First-principles data

amorphous ZrO2 on amorphous Al2O3, Zr atom (bonded to 6 O at 2.01 to 2.15 Å; 2.2 Å from the defect's centre; 4.7 Å into the amorphous ZrO2 from the other interface) at an O vacancy (charge +2; 5.5 Å into the amorphous ZrO2 from the interface) in a stack by PBEsol ΔSCF on HSE06 geometries (remark: atoms' shifts narrowly missed their lab check; one small model of the interface; includes a wider rearrangement of the stack) => ΔBE (Zr 3d, same atom, with defect minus without) 0.12 eV, Zr 3d chemical shift due to initial-state effects, relative to the same atom in the defect-free system 0.08 eV, final-state term of ΔEB(Zr 3d) relative to the same atom in the defect-free model 0.04 eV
wurtzite aluminum nitride (P63mc), Zr_{Al}–O_{N}, charge -2, atom: Zr with 1 O at 2.10 Å and 4 N at 2.14 to 2.94 Å, part of the defect by PBEsol ΔSCF on r2SCAN geometries (remark: such values missed their lab check, which had only other elements) => ΔEB(Zr 3d) relative to Zr_Al (q = +1) -3.10 eV
HZO (Pc), W_{Hf}–La_{Hf}, polar orthorhombic phase, Hf and Zr in alternate (001) planes, charge +1, atom: Zr with 7 O at 2.01 to 2.30 Å, 3.5 Å from the defect by PBEsol ΔSCF on r2SCAN geometries (remark: such values missed their lab check, which had only other elements) => Zr 3d core-electron binding energy shift (ΔCEBE) relative to the pristine lattice 0.21 eV